First-principles data

manganese silicide Mn5Si (Cmmm), (110) slab, top layer Mn, then Mn and Si by r²SCAN -> work function Φ 3.6 eV
barium copper indium nitride Ba14Cu2In4N7 (P2/m), (001) slab, top layer 2 In, then In by r²SCAN+rVV10 -> work function Φ 3.0 eV
B2 CoGa (Pm-3m), (111) surface, ending in Ga over Co by r²SCAN -> work function Φ 4.9 eV
intermetallic Y5Ir2In4 (Pbam), (010) slab, top layer half a layer of Y, then In by r²SCAN -> work function Φ 3.4 eV
Mn3FeB4 (Pm), (001) surface, ending in Mn over B, B, Mn and Fe by r²SCAN -> work function Φ 3.4 eV
intermetallic Sr11In7 (Fm-3m), (100) slab, top layer In, then 4 In by r²SCAN -> work function Φ 3.3 eV
CaNi2As2 (I4/mmm), (101) surface, ending in As over Ni by r²SCAN -> work function Φ 4.7 eV
lanthanum hafnium nitride La4HfN5 (I4), (130) slab, top layer N, then La4HfN3 by r²SCAN -> work function Φ 1.5 eV
intermetallic NbMo7 (P4/mmm), (001) slab, top layer half a layer of NbMo, then 2 Mo by r²SCAN -> work function Φ 3.5 eV
orthorhombic Ba2YbCu3O7, (011) slab, top layer half a layer of Ba, then Cu by r²SCAN -> work function Φ 3.9 eV
niobium silicide Nb10Si7 (P-31m), (10-10) slab, top layer 2 Si, then 2 Nb by r²SCAN -> work function Φ 4.7 eV
PdAuZn2 (P4/mmm), (001) surface, ending in Au over Zn by r²SCAN -> work function Φ 5.0 eV